Computed values

HSE06+D3 run on monoclinic YClBr2 (space group C2/m, no. 12) finished: shortest Y–neighbor distance in the first coordination shell = 2.639 Å, longest Y–X distance (X = first-shell neighbor) = 2.795 Å